Simulation summary

According to r2SCAN molecular dynamics, one impact of a neutral 50 eV Ar atom on bare TiN(100) (incident at 55° from the normal, on a line that passes 1.00 Å from N at the top and 0.68 Å from Ti 0.2 Å below the top, slab at 0 K, depths below the host's highest atom, negative above it) (remark: one trajectory, not a mean) has a slab KE at t = 26 fs of 0.13 eV, a slab KE at t = 30.5 fs of 1.63 eV, a slab KE at t = 44.7 fs of 8.62 eV, a slab KE at t = 59.2 fs of 12.79 eV, a slab KE at t = 76.9 fs of 9.21 eV and a slab KE at t = 94.6 fs of 10.06 eV. At the r2SCAN molecular dynamics level, one impact of a neutral 5 eV Cl atom on two-dimensional WS₂ monolayer (perpendicular impact 0.1 Å from the topmost W atom, incidence line passing top-layer S atoms at 1.77 Å and 1.80 Å, substrate T = 0 K, depth referenced to the highest host atom, negative values above it) (remark: one trajectory, not a mean) shows a slab KE at t = 1.3 fs of 0.00 eV, a slab KE at t = 12.9 fs of 0.00 eV, a slab KE at t = 24.7 fs of 0.01 eV, a slab KE at t = 41.2 fs of 0.27 eV, a slab KE at t = 44.2 fs of 0.43 eV and a slab KE at t = 75.7 fs of 1.01 eV.